Calculated properties

crystal, symmetry, system, method, remark, result
Pnma SrCaSi(001) on P-62m CaAgAs(10-10), -, -, r2SCAN+rVV10 with HSE06 band edges, -, conduction offset (film less substrate) 0.46 eV
SrBiSbO6, "P-31c, #163", hole transport, HSE06 with spin–orbit coupling, "The holes are so heavy that they may hop rather than move in bands, which the calculation assumes", highest power factor over relaxation time (300 K) 11 ×10¹⁰ W/(m K² s); highest power factor over relaxation time (600 K) 13 ×10¹⁰ W/(m K² s); highest power factor over relaxation time (900 K) 12 ×10¹⁰ W/(m K² s)
ordered Ba0.5Ca0.5TcO4, "P-3m1, #164", -, r2SCAN shifted to the HSE06 gap, -, direct absorption at 589 nm 4.6 per μm
BaSrAuN, "Cmcm, #63", -, r2SCAN with spin–orbit coupling, "The undoped crystal's own electrons and holes change the coefficient by 10 μV/K or more up to 10¹⁹ per cm³ at 300 K, up to 10²⁰ at 600 K and up to 10²¹ at 900 K, and the second set's often at heavier doping and lower temperature too. Those values, of which some even have their sign reversed, hang on the gap, and on giving electrons and holes the same relaxation time. r2SCAN usually makes a gap too narrow", "undoped Seebeck coefficient (c, 900 K) 0 μV/K"